| Crystal | Symmetry | Theory | Result | lab value |
|---|---|---|---|---|
| Ca2BC2 | No. 139 | DFT-PBE | volumetric mass density 2.46 g/cm3; formation energy with respect to competing phases 150 meV atom⁻¹; cohesion energy 5.18 eV/atom; DOS at the Fermi level 0.47 per eV per atom | - |
| UAlSi | No. 187 | DFT-r2SCAN | volumetric mass density 7.96 g/cm3; formation energy with respect to competing phases 33 meV atom⁻¹; cohesion energy 4.90 eV/atom; DOS at the Fermi level 0.43 per eV per atom | - |
| NiCoSe2 | No. 164 | DFT-r2SCAN | volumetric mass density 6.90 g/cm3; formation energy with respect to competing phases 66 meV atom⁻¹; cohesion energy 3.87 eV/atom | - |
| Na3Li3Al2P4 | No. 25 | DFT-r2SCAN | volumetric mass density 2.08 g/cm3; formation energy with respect to competing phases 61 meV atom⁻¹; cohesion energy 3.13 eV/atom | - |
| ScCuZnP2 | No. 156 | DFT-r2SCAN | volumetric mass density 4.82 g/cm3; formation energy with respect to competing phases -22 meV atom⁻¹; cohesion energy 4.06 eV/atom; DOS at the Fermi level 0.01 per eV per atom | - |
| CuGeF7 | No. 74 | DFT-r2SCAN | volumetric mass density 3.90 g/cm3; formation energy with respect to competing phases 1 meV atom⁻¹; cohesion energy 3.69 eV/atom | - |
| V5F12 | No. 149 | r²SCAN+U | volumetric mass density 3.92 g/cm3; formation energy with respect to competing phases 33 meV atom⁻¹; DOS at the Fermi level 0.52 per eV per atom | - |
| Cs3RbBr4 | No. 229 | r²SCAN+rVV10 | volumetric mass density 4.43 g/cm3; formation energy with respect to competing phases 8 meV atom⁻¹; cohesion energy 3.17 eV/atom | - |
| Mn2Co4SbAs | No. 123 | DFT-r2SCAN | volumetric mass density 8.96 g/cm3; formation energy with respect to competing phases 40 meV atom⁻¹; cohesion energy 4.01 eV/atom; DOS at the Fermi level 0.22 per eV per atom | - |
| La2CdAl3 | No. 166 | DFT-PBEsol | volumetric mass density 5.80 g/cm3; DOS at the Fermi level 0.52 per eV per atom | - |
| ScCoGe | No. 62 | DFT-r2SCAN | volumetric mass density 6.35 g/cm3 | - |
| rutile FeO2 | - | DFT-r2SCAN | volumetric mass density 4.89 g/cm3; formation energy with respect to competing phases 0 meV atom⁻¹ | - |
| Fe2P-type MnFeP | - | DFT-r2SCAN | volumetric mass density 6.83 g/cm3; formation energy with respect to competing phases -74 meV atom⁻¹; cohesion energy 4.30 eV/atom; DOS at the Fermi level 0.26 per eV per atom | - |
| Li4BiCuS4 | No. 164 | r²SCAN+D4 | volumetric mass density 4.06 g/cm3 | - |
| AgScSe2 | No. 166 | r²SCAN+rVV10 | volumetric mass density 5.94 g/cm3; formation energy with respect to competing phases 38 meV atom⁻¹; cohesion energy 4.43 eV/atom | AgScSe2 (orthorhombic, AgErSe2 type, P212121): density = 5.33 g/cm³ (X-ray density) |
| NiZn2 | Pnma | DFT-r2SCAN | volumetric mass density 8.55 g/cm3; cohesion energy 2.73 eV/atom; DOS at the Fermi level 0.291 per eV per atom | - |
| LuIr2 | No. 166 | DFT-PBE | volumetric mass density 17.56 g/cm3; formation energy with respect to competing phases 12 meV atom⁻¹; cohesion energy 7.08 eV/atom; DOS at the Fermi level 0.47 per eV per atom | - |
| VOClF | No. 9 | r²SCAN+U | volumetric mass density 3.29 g/cm3; formation energy with respect to competing phases 116 meV atom⁻¹ | - |
| CsPtPb | No. 216 | DFT-r2SCAN | volumetric mass density 7.49 g/cm3; cohesion energy 3.27 eV/atom | - |
| K3Li2CuS3 | Pmmn | DFT-r2SCAN | volumetric mass density 2.56 g/cm3; formation energy with respect to competing phases 36 meV atom⁻¹; cohesion energy 3.26 eV/atom | - |
| Ti6AlSnH2 | No. 225 | DFT-r2SCAN | volumetric mass density 5.18 g/cm3; cohesion energy 4.37 eV/atom; DOS at the Fermi level 0.964 per eV per atom | - |
| BiCoO(AsO4) | No. 2 | r²SCAN+U | volumetric mass density 6.56 g/cm3; formation energy with respect to competing phases -26 meV atom⁻¹ | - |
| KMg(OH)3 | No. 146 | r²SCAN+rVV10 | volumetric mass density 2.50 g/cm3; formation energy with respect to competing phases 54 meV atom⁻¹; cohesion energy 3.99 eV/atom | - |
| Ba2LaI7 | No. 166 | DFT-r2SCAN | volumetric mass density 2.88 g/cm3; formation energy with respect to competing phases 101 meV atom⁻¹; cohesion energy 3.54 eV/atom | - |